First-principles data

Formula & Symmetry & Method & D(E) averaged from about 0.2 eV below to about 0.2 eV above E$_{F}$ [states/eV per atom] \\
\hline
SrIr$_{2}$In$_{2}$ & I4/mmm, no. 139 & HSEsol & 0.350 \\